First-principles data

## ordered W0.5Mo0.5O3 (Amm2, #38), at 4.5 gigapascals
vdW-DF2 results
remark: doubtful
hole mass (harmonic mean over directions): 1.757 m_e

## h-boron nitride, uniaxial [1-100] strain of -2.4%
revPBE results
remark: doubtful
hole mass (harmonic mean over directions): 1.199 m_e

## ZnCdMgSe3 (P3m1, #156)
DFT (LDA) results
hole mass (harmonic mean over directions): 0.264 m_e

## α-zinc phosphide, uniaxial [100] strain of -0.8%
DFT-PBE results
remark: doubtful: the gap is so narrow that the bands may be inverted
hole mass (harmonic mean over directions): 0.198 m_e

## SnSi2O6 (C2, #5)
RPBE results
remark: doubtful
hole mass (harmonic mean over directions): 3.148 m_e

## ordered Cd0.5Zn0.5S (R3m, #160), uniaxial [0001] strain of -2.4%
DFT-r2SCAN results
hole mass (harmonic mean over directions): 0.394 m_e
energy relative to the unstrained cell: 4.093 meV/atom
uniaxial stress, positive in tension: -2.240 GPa

## ordered Ge1.5Si1.5N4 (Pm, #6), (010) biaxial strain, ε_∥ = +1.6%, ε_⊥ = 0
DFT-r2SCAN results
remark: doubtful
hole mass (harmonic mean over directions): 7.888 m_e

## WBiLiO6 (Imma, #74)
DFT-r2SCAN results
hole mass (harmonic mean over directions): 4.018 m_e

## B2NP (P3m1)
DFT-r2SCAN results
hole mass (harmonic mean over directions): 0.316 m_e

## MoSe2, sheet, +1.5% biaxial strain in its plane
MS2 results
hole mass (harmonic mean over directions): 0.576 m_e
energy relative to the unstrained cell: 5.656 meV/atom
mean in-plane stress, positive in tension: 2.029 N/m

## rosiaite-type lead metaantimonate
r2SCAN+rVV10+SOC results
hole mass (harmonic mean over directions): 0.669 m_e

## Al3Ga2As4Sb (R3m, #160)
PBEsol+D3 results
remark: doubtful: the gap is so narrow that the bands may be inverted
hole mass (harmonic mean over directions): 0.202 m_e

## ordered Mo0.75W0.25S2 (Pmm2, #25), -1.6% equibiaxial strain in (010)
rev-vdW-DF2 results
hole mass (harmonic mean over directions): 0.761 m_e

## ordered Hf0.5Zr0.5S2 (P-3m1, #164)
LDA (VWN) results
hole mass (harmonic mean over directions): 0.597 m_e

## Ta2LiRbO6 (Amm2, #38), -1% equibiaxial strain in (001)
DFT-PBE results
remark: doubtful
hole mass (harmonic mean over directions): 1.732 m_e

## ReCa3H7 (P63/mmc, #194)
DFT-PBE results
remark: doubtful
hole mass (harmonic mean over directions): 1.951 m_e

## cubic BaTiO3 (Pm-3m), at 6 GPa
DFT-PBEsol results
remark: doubtful
hole mass (harmonic mean over directions): 1.153 m_e

## VInSr2O6 (Fm-3m, #225), +1.5% shear, axes [110] and [001]
DFT-r2SCAN results
hole mass (harmonic mean over directions): 1.219 m_e
energy relative to the unstrained cell: 0.666 meV/atom
shear stress: 1.130 GPa

## ordered In1.5Ga0.5O3 (R3, #146), +1.5% equibiaxial strain in (0001)
PBE+D3 results
remark: doubtful
hole mass (harmonic mean over directions): 2.735 m_e

## Ge2In2O5 (P-3m1, #164)
rev-vdW-DF2 results
hole mass (harmonic mean over directions): 1.230 m_e

## Ba2SbTaO6 (R-3, #148)
DFT-PBE results
remark: doubtful
hole mass (harmonic mean over directions): 0.344 m_e

## In2GaAlO6 (R3)
PBE+D2 results
hole mass (harmonic mean over directions): 1.942 m_e

## SnTiCaSrO6 (P4mm, #99)
DFT-PBE results
remark: doubtful
hole mass (harmonic mean over directions): 1.266 m_e

## cadmium sulphide (P63mc, #186)
DFT-PBE results
hole mass (harmonic mean over directions): 0.306 m_e
experimental value: CdS (wurtzite, zincblende): hole mass 0.8 m_e (300 K)